formula; symmetry; system; method; remark; work function [eV]; observed
Ba2Ag; -; (100) film, about 12 Å thick, with Cd for the outermost Ag; DFT-HSE06; -; 2.73; -
hexagonal InNi3(0001); -; slab thickness = 6.2 Å; DFT-HSE06; -; 4.47; -
W2IrPt; P4/mmm; (110) surface, 7.7 Å film; DFT-PBEsol; -; 4.84; -
CoRuMnV(110); F-43m, cubic; slab thickness = 6.2 Å; DFT-PBEsol; doubtful; 4.83; -
NbTi2; -; film, in (001) orientation,, ca. 13 Å thick, outermost titanium exchanged for zirconium; DFT (LDA); -; 3.58; -
Ru4WV5(110); P4/mmm, tetragonal; slab thickness = 6.3 Å; r²SCAN+SOC; -; 4.76; -
InSc4C2S(11-20); P-6m2, hexagonal; slab thickness = 8.4 Å; DFT-HSE06; -; 3.28; -
ordered Hf0.8Ti0.2N(110); I4/m, tetragonal; slab thickness = 5.0 Å; MS-B86bl; -; 2.58; -
BaIrNiCu; R3m; (11-20) surface, 4.2 Å film; DFT-r2SCAN; doubtful; 3.79; -
Mn4FePtNi4; P4/m; (110) surface, 9.4 Å film; DFT-HSE06; -; 3.76; -
Cu4ScY5(110); P4/mmm, tetragonal; slab thickness = 7.3 Å; HISS; -; 3.04; -
TiRh6Al5; Cmmm; (010) surface, 6.3 Å film; DFT-r2SCAN; -; 4.83; -
Au2SnBi; Pmmn; (100) surface, 8.8 Å film; HISS; -; 4.43; -
SnTe3(110); P4/mmm, tetragonal; slab thickness = 9.4 Å; DFT (LDA); -; 4.60; -
Ta5W4Al; P4/mmm; (101) surface, 9.6 Å film; r²SCAN+SOC; -; 3.97; -
MnMgGe(100); P4/nmm, tetragonal; slab thickness = 7.7 Å; DFT-r2SCAN; doubtful; 4.09; -
In2Au2Ca(100); I4/mmm, tetragonal; slab thickness = 4.3 Å; r²SCAN+D3(BJ)-ATM; -; 4.05; -
MoNb2(001); I4/mmm, tetragonal; slab thickness = 14.6 Å; DFT-PBEsol; -; 3.86; -
Au6PdMg(110); Fmmm, orthorhombic; slab thickness = 9.3 Å; DFT-HSE06; -; 4.90; -
AuPd2Y3Mg3(10-10); P-62m, hexagonal; slab thickness = 19.3 Å; mBEEF; -; 3.22; -
In2PdRhLa(100); P4/nmm, tetragonal; slab thickness = 4.5 Å; vdW-DF3-opt1; -; 3.68; -
Pd3ZrSc2(110); P4/mmm, tetragonal; slab thickness = 9.1 Å; DFT-r2SCAN; -; 3.65; -
RhMg2Si(10-10); P63/mmc, hexagonal; slab thickness = 3.6 Å; DFT-PBEsol; -; 2.88; -
Cu2GeTe3; -; (010) film, about 13 Å thick; DFT-PBEsol; -; 4.60; -
CoFe2(10-10); P-3m1, trigonal; slab thickness = 3.4 Å; DFT-PBEsol; -; 4.47; -
Ni2Se3(10-11); R-3c, rhombohedral; slab thickness = 10.0 Å; DFT-PBEsol; -; 5.27; -
V3C; -; film, in (100) orientation,, slab thickness of about 8 Å; GAM; doubtful; 4.03; -
Ti; P6/mmm; (10-11) surface, 6.8 Å film; DFT-PBEsol; -; 4.10; Ti (hcp, P63/mmc): work function 4.17 eV (298.15 K)
Zn4Cu4Ca; -; film, in (101) orientation,, ~11 Å thick, indexed on the ordered crystal's axes, outermost Cu replaced by Au; DFT-PBEsol; -; 4.35; -
BaMgAgGa; R3m; (11-20) surface, 4.7 Å film; DFT (LDA); -; 2.76; -
Np2Pt2In; P4/mbm; (100) surface, 7.6 Å film; vdW-DF2; not the ground state; 3.66; -
Sn4HfSSe9; -; chlorine at the selenium position (site 2 of 9) in a sheet, substituted fraction x = 1/18; AM05; doubtful; 5.27; -